First-principles data

Formula, Symmetry, System, Functional, Remark, Result
CaPdAl₆, P4/mmm, -, MACE-MPA-0 (machine-learned potential), -, lowest optical phonon at the zone centre (negative if imaginary) 94.30 cm⁻¹
Ba₆Se₃TeS₂, C2/m, "(001) biaxial strain, ε∥ = -3%, ε⊥ = 0", DFT (PBEsol), -, lowest optical phonon at the zone centre (negative if imaginary) 45.29 cm⁻¹; mean electronic relative permittivity 5.754; long-wavelength refractive index (mean over directions) 2.399
AuGeBi, P3m1, -, r2SCAN meta-GGA, -, lowest optical phonon at the zone centre (negative if imaginary) 67.29 cm⁻¹
PbBrI, R3̄m, -, rVV10, -, lowest optical phonon at the zone centre (negative if imaginary) 18.68 cm⁻¹
NiIr7, Fm-3m, -, BEEF-vdW, -, lowest optical phonon at the zone centre (negative if imaginary) 91.75 cm⁻¹
SrIrCuZn, R3m, -, PET-OMAD-S (machine-learned potential), -, lowest optical phonon at the zone centre (negative if imaginary) 67.29 cm⁻¹
GeSi₁₀C, P3m1, "biaxial ε∥ = -1%, (0001) plane", r2SCAN meta-GGA, -, lowest optical phonon at the zone centre (negative if imaginary) 69.75 cm⁻¹
ScInPbCl₆, P312, -, DFT-LDA, doubtful: it relaxed to a cell whose proportions differ from the given one's by over 8%, lowest optical phonon at the zone centre (negative if imaginary) -35.14 cm⁻¹
BaLaTe₂, R3̄m, "biaxial ε∥ = -1%, (0001) plane", r2SCAN meta-GGA, -, lowest optical phonon at the zone centre (negative if imaginary) 83.30 cm⁻¹
Ti₃NiRh₂, P4/mmm, -, PET-OMat-S (machine-learned potential), -, lowest optical phonon at the zone centre (negative if imaginary) 69.50 cm⁻¹
HfAu₂, P6/mmm, fixed HfCu₂ cell, N12, -, lowest optical phonon at the zone centre (negative if imaginary) 52.98 cm⁻¹
LiTlCl₂, Cmcm, "biaxial ε∥ = -3%, (010) plane", r2SCAN meta-GGA, -, lowest optical phonon at the zone centre (negative if imaginary) 19.80 cm⁻¹; mean electronic relative permittivity 3.518; long-wavelength refractive index (mean over directions) 1.876